DFT results

Crystal & Symmetry & Case & Functional & Remark & Calculated E$_{gap}$ [eV] \\
\hline
BaAg$_2$ZnSb & Imm2 & - & HISS & - & 0.0 \\
NbCoNi$_2$Al$_4$ & P4/mmm & - & LAK & - & 0.0 \\
VPt & P4/nmm & on the lattice of VNi & r2SCAN-L & - & 0.0 \\
AgTaNbSb3 & I212121 & - & DFT (PBEsol) & - & 0.0 \\
AgNi$_4$Sn & F$\bar{4}$3m & - & DFT-LDA & - & 0.0 \\
Ta2MoS2Se4 & P3m1 & - & vdW-DF-cx & - & 0.0 \\
HfW$_2$N & P4/nmm & on the lattice of HfTa2N & r2SCAN-L & - & 0.0 \\
Pb$_6$Zn$_4$Se$_4$TeS$_5$ & Pm & - & r2SCAN meta-GGA & - & 1.0 \\
FePdNi$_2$N & P4/mmm & - & PBEsol+SOC & - & 0.0 \\
Au$_6$Si$_2$O$_7$ & C2/m & - & DFT (PBEsol) & - & 0.0 \\
MnPd2PtNi4 & P4/mmm & - & vdW-DF-cx & - & 0.0 \\
Ge$_2$Sb$_2$Se$_5$ & Cm & +1% uniaxial strain along [100] & GW (G0W0 from HSE06) & - & 0.3 \\
NaAuC2 & P4/mmm & -1% biaxial strain in the (001) plane & HSE06 hybrid DFT & - & 1.9 \\
CoRu$_2$Ni & P4/mmm & - & BLYP+SOC & - & 0.0 \\
CrCo$_2$Sn & Fm$\bar{3}$m & - & HSE06 hybrid DFT & - & 0.0 \\
WS$_3$ & Pbcn & at 1.5 GPa & HSE06+D3(BJ) & - & 1.3 \\
Sn$_3$SeTe$_2$ & I4/mmm & at 1 GPa & HSE03 & - & 0.0 \\
PbMg$_7$S$_6$Se$_2$ & P3m1 & - & r2SCANh & - & 2.3 \\
Co$_{2}$Mn$_{2}$Y & I4/mmm & -1% biaxial strain in the (110) plane & PBEsol+DMFT & - & 0.0 \\
HfTiCoIn & P4mm & - & HSE06 hybrid DFT & doubtful & 0.0 \\
ZrPt2Se4Te2 & P3m1 & - & HSE06 hybrid DFT & - & 0.0 \\
YGaO$_3$ & Pm$\bar{3}$m & - & DD-RSH-CAM & - & 5.2 \\
K$_3$ScH$_2$F$_4$ & C2/m & - & r2SCAN+rVV10 & - & 4.3 \\
CsK3S2 & Ibam & - & DFT (PBEsol) & - & 2.2 \\